ordered RhAl0.625Ga0.375 (R3) | PET-OMAD-S+D3(BJ) (machine-learned potential) | Debye temperature derived from elastic moduli 386.4 K
body-centered tetragonal Sn (I4/mmm) | GGA-PBEsol | density of states within about 0.2 eV of the Fermi energy 0.520 states/eV per atom | average Fermi velocity 15.54 10⁵ m/s | GH 7.91 GPa | VRH Young's modulus 22.59 GPa | c11 67.00 GPa | c12 53.91 GPa; vs experiment: Sn (I41/amd): shear modulus 20 GPa; Sn (tetragonal, I41/amd): Young's modulus 49.9 GPa